- reaction 1/2 [RuF5]2(g) + 5/4 CH3OH(g) → Ru(s) + 5/4 CO(g) + 5 HF(g): ωB97M(2) with measured sublimation enthalpies (remark: the same calculation in ωB97M-V missed its lab check) enthalpy of reaction at 298 K -3.28 eV
- reaction 5 Nb(CH3)3Cl2(g) + 3/2 Si2Cl6(g) + 17 H2(g) → Nb5Si3(s) + 15 CH4(g) + 19 HCl(g): CCSD(T) with measured sublimation enthalpies and rev-vdW-DF2's formation energy of the solid enthalpy of reaction at 298 K -7.74 eV
- reaction Ir(CH2CHCHCH2)Cp(g) + 7/2 H2(g) → Ir(s) + 9/2 C2H4(g): ωB97M-V with measured sublimation enthalpies (remark: this method missed its lab check) enthalpy of reaction at 298 K -0.43 eV
- reaction 7/3 AlH3(N(CH3)3)(g) + 1/4 [CuCl]4(g) → CuAl2(s) + 1/3 AlCl3(g) + 7/3 N(CH3)3(g) + 7/2 H2(g): ωB97M(2) with measured sublimation enthalpies and rev-vdW-DF2's formation energy of the solid (remark: the same calculation in ωB97M-V missed its lab check) enthalpy of reaction at 298 K -0.91 eV
- reaction 3 Rh(Me-amd)(CO)2(g) + 8 SiH3Cl(g) → Rh3Si4(s) + 3 CH3NCCH2(g) + 4 SiCl2(g) + 3 HCN(g) + 6 CO(g) + 33/2 H2(g), Me-amd: N,N'-dimethylacetamidinate: CCSD(T) with measured sublimation enthalpies and rev-vdW-DF2's formation energy of the solid enthalpy of reaction at 298 K 9.90 eV
- reaction Rh(C2H4)2(acac)(g) + 19/2 O3(g) → Rh(s) + 2 C2H4(g) + 3 CO2(g) + 2 CO(g) + 19/2 O2(g) + 7/2 H2O(g), acac: acetylacetonate: CCSD(T) with measured sublimation enthalpies enthalpy of reaction at 298 K -33.91 eV
- net ALD reaction Mo(CO)6(g) + 2 SiH4(g) → MoSi2(s) + 4 H2(g) + 6 CO(g): ωB97M(2) with measured sublimation enthalpies and rev-vdW-DF2's formation energy of the solid (remark: the same calculation in ωB97M-V missed its lab check) enthalpy of reaction at 298 K 1.26 eV
- reaction W((CH3)3CN)2(N(CH3)2)2(g) + 4 SiH3Cl(g) → WSi2(s) + 2 CH3C(CH2)CH3(g) + 2 CH3NCH2(g) + 2 SiCl2(g) + 5 H2(g) + 2 NH3(g): ωB97M-V with measured sublimation enthalpies and rev-vdW-DF2's formation energy of the solid (remark: this method missed its lab check) enthalpy of reaction at 298 K 3.15 eV